Q: What does r2SCAN give for a Zn atom (bonded to 4 O; 3.21 Å from the defect) at an O vacancy holding two H (charge 0; as two H on metals; the missing O was bonded to 2 In and 2 Zn; nearest metals Zn at 2.1 Å, Zn at 2.1 Å, In at 2.2 Å, In at 2.8 Å and Zn at 3.2 Å) in non-crystalline In-Zn oxide of metal composition In:Zn = 1:5 (remark: not checked against measurements; a learned potential made the glass; with the core hole its sign may differ)?
A: The initial-state Zn 1s binding-energy shift (relative to its element's mean in the defect-free film) is 0.23 eV and the initial-state Zn 1s binding-energy shift (relative to the same atom without the defect) is -0.26 eV.

Q: What does r2SCAN give for a Zn atom (bonded to 4 O; 3.95 Å from the defect) at an O vacancy with one H 4.3 Å away (charge +1; as H on metal; the missing O was bonded to 2 In and 1 Ga; the metals nearest to the vacant site are Ga at 1.9 Å, In at 2.4 Å, In at 2.9 Å, Zn at 3.3 Å and Zn at 4.0 Å) in reduced-density amorphous InGaZnO4 (ρ = 4.75 g cm⁻³) (remark: not checked against measurements; a learned potential made the glass; without the cell's charged background, about 0.2 eV higher per unit of positive charge; with the core hole its sign may differ)?
A: The initial-state Zn 1s binding-energy shift (relative to its element's mean in the defect-free film) is -0.04 eV and the initial-state Zn 1s binding-energy shift (relative to the same atom without the defect) is 0.04 eV.

Task: estimate the r2SCAN result for a Zn atom (bonded to 4 O; 3.69 Å from the defect) at an O vacancy holding one H (charge +1; as H on metal; the missing O was bonded to 2 In and 2 Zn; nearest metals Zn at 2.0 Å, In at 2.3 Å, In at 2.3 Å, Zn at 3.0 Å and Zn at 3.1 Å) in amorphous 2:1:3 indium-gallium-zinc oxide (remark: not checked against measurements; a learned potential made the glass; without the cell's charged background, about 0.2 eV higher per unit of positive charge; with the core hole its sign may differ).
Answer: initial-state Zn 1s binding-energy shift (relative to its element's mean in the defect-free film) 0.26 eV and initial-state Zn 1s binding-energy shift (relative to the same atom without the defect) 0.04 eV

Q: What does r2SCAN give for a Zn atom (bonded to 4 O; 2.52 Å from the defect) at interstitial H (charge -1; as a hydroxyl; nearest metals Zn at 2.3 Å, Zn at 2.5 Å, In at 2.6 Å, In at 2.6 Å and In at 2.8 Å) in non-crystalline In-Zn oxide of metal composition In:Zn = 1:2 (remark: not checked against measurements; a learned potential made the glass; it may ionize in a larger cell; metals trap two of the electrons, and in HSE06 such forms are almost never as stable as charge +1; includes a lasting rearrangement of the glass; without the cell's charged background, about 0.2 eV higher per unit of positive charge; with the core hole its sign may differ)?
A: The initial-state Zn 1s binding-energy shift (relative to its element's mean in the defect-free film) is -0.05 eV and the initial-state Zn 1s binding-energy shift (relative to the same atom without the defect) is 0.30 eV.

Q: What does r2SCAN give for a Zn atom (bonded to 4 O; 2.99 Å from the defect) at an O vacancy holding one H (charge -1; as H on metal; the missing O was bonded to 1 In and 3 Zn; nearest metals In at 1.5 Å, Zn at 1.8 Å, Zn at 1.9 Å, Zn at 2.2 Å and In at 3.3 Å) in non-crystalline In-Zn oxide of metal composition In:Zn = 1:3 (remark: not checked against measurements; a learned potential made the glass; it may ionize in a larger cell; metals trap two of the electrons, and in HSE06 such forms are almost never as stable as charge +1; without the cell's charged background, about 0.2 eV higher per unit of positive charge; with the core hole its sign may differ)?
A: The initial-state Zn 1s binding-energy shift (relative to its element's mean in the defect-free film) is 0.10 eV and the initial-state Zn 1s binding-energy shift (relative to the same atom without the defect) is -0.03 eV.

Q: What does r2SCAN give for a Zn atom (neighbours O at 1.86, 1.92, 2.05 and 2.28 Å; nearest metal Ga at 2.73 Å; 1.53 Å from the defect) at an O vacancy (charge +2; the missing O was bonded to 2 Ga and 1 Zn; nearest metals Zn at 1.5 Å, Ga at 2.1 Å, Ga at 2.9 Å, Zn at 3.1 Å and Ga at 3.3 Å) in non-crystalline Ga-Zn oxide of metal composition Ga:Zn = 1:1 (remark: not checked against measurements; a learned potential made the glass; includes a lasting rearrangement of the glass; without the cell's charged background, about 0.2 eV higher per unit of positive charge; with the core hole its sign may differ)?
A: The initial-state Zn 1s binding-energy shift (relative to its element's mean in the defect-free film) is 0.64 eV and the initial-state Zn 1s binding-energy shift (relative to the same atom without the defect) is 0.79 eV.

Task: estimate the r2SCAN result for a Zn atom (bonded to 4 O; 3.75 Å from the defect) at interstitial H (charge -1; as a hydroxyl; nearest metals Zn at 2.3 Å, Zn at 2.3 Å, Zn at 2.4 Å, Zn at 2.4 Å and Zn at 2.5 Å) in non-crystalline Ga-Zn oxide of metal composition Ga:Zn = 1:5 (remark: not checked against measurements; a learned potential made the glass; it may ionize in a larger cell; metals trap two of the electrons, and in HSE06 such forms are almost never as stable as charge +1; includes a lasting rearrangement of the glass; without the cell's charged background, about 0.2 eV higher per unit of positive charge; with the core hole its sign may differ).
Answer: initial-state Zn 1s binding-energy shift (relative to its element's mean in the defect-free film) -0.18 eV and initial-state Zn 1s binding-energy shift (relative to the same atom without the defect) -0.20 eV

Q: What does r2SCAN give for a Zn atom (bonded to 4 O; to 5 O without the defect; 2.63 Å from the defect) at interstitial H (charge -1; as a hydroxyl; nearest metals Zn at 2.3 Å, Zn at 2.3 Å, Zn at 2.6 Å, Zn at 2.7 Å and In at 2.8 Å) in amorphous In-Ga-Zn oxide (In:Ga:Zn = 1:3:6) (remark: not checked against measurements; a learned potential made the glass; metals trap two of the electrons, and in HSE06 such forms are almost never as stable as charge +1; without the cell's charged background, about 0.2 eV higher per unit of positive charge; with the core hole its sign may differ)?
A: The initial-state Zn 1s binding-energy shift (relative to its element's mean in the defect-free film) is 0.19 eV and the initial-state Zn 1s binding-energy shift (relative to the same atom without the defect) is 0.29 eV.

Task: estimate the r2SCAN result for a Zn atom (with a share of the trapped electrons; neighbours O at 1.99, 2.02 and 2.26 Å; nearest metal Ga at 2.41 Å; 2.09 Å from the defect) at an O vacancy (charge 0; the missing O was bonded to 2 Ga and 2 Zn; nearest metals Zn at 2.1 Å, Ga at 2.2 Å, Ga at 2.2 Å, Zn at 2.3 Å and Ga at 3.5 Å) in non-crystalline Ga-Zn oxide of metal composition Ga:Zn = 2:1 (remark: not checked against measurements; a learned potential made the glass; with the core hole its sign may differ).
Answer: initial-state Zn 1s binding-energy shift (relative to its element's mean in the defect-free film) 0.70 eV and initial-state Zn 1s binding-energy shift (relative to the same atom without the defect) 0.50 eV